Calculations on CrPt2Ag (space group P4/mmm) with SevenNet-l3i5 (machine-learned potential) yield an E_form of -0.2 eV/atom. Calculations on Ag2Cu5 (space group I4/mmm) with PBEsol yield an E_form of 0.1 eV/atom. With MACE-MPA-0 (machine-learned potential), we obtain for Ti₂SSe₃ (space group P2/m) (remark: doubtful: it includes the strain energy of another functional's geometry) an E_form of -1.1 eV/atom. With SevenNet-l3i5 (machine-learned potential), we obtain for Pb₇S₅Se₂ (space group R-3m) an E_form of -0.5 eV/atom. With MACE-MPA-0 (machine-learned potential), we obtain for Ti₂Nb₂WRu₃ (space group I4mm) an E_form of -0.4 eV/atom. With PBEsol, we obtain for SnSi2 (space group I4/mmm) an E_form of 0.3 eV/atom. With MACE-MPA-0 (machine-learned potential), we obtain for K₂Se₅ (space group C2/m) an E_form of -0.6 eV/atom. With PET-OMAD-S (machine-learned potential), we obtain for Lu₃Zn₄Si₂ (space group P-62m) an E_form of -0.6 eV/atom.